| compound | symmetry | theory | remark | result |
|---|---|---|---|---|
| L10 AgAu | No. 123 | r²SCAN | doubtful: it includes the strain energy of another functional's geometry | energy relative to the R-3m order -21.43 meV/atom |
| V3WSe2Te6 | No. 156 | rev-vdW-DF2 | - | density 7.342 g/cm³; mean distance to the nearest neighbour 2.661 Å; lattice constant a 3.508 Å; lattice constant c 26.75 Å; mean distance from the V site to its 6 nearest neighbours 2.638 Å |